According to HSE06 on r²SCAN geometries, an O atom (bonded to 1 Ga and 3 Zn; 3.01 Å from the defect) at interstitial H (charge -1; as H on metal; nearest metals In at 1.7 Å, Zn at 2.7 Å, Zn at 2.9 Å, Ga at 3.3 Å and Ga at 3.8 Å) in a-InGaZnO (In:Ga:Zn = 2:3:1) (remark: such values missed their lab check; a learned potential made the glass; usually not the lowest form at this charge; includes a lasting rearrangement of the glass) has a quadrupole coupling C_Q of ¹⁷O of 3.21 MHz.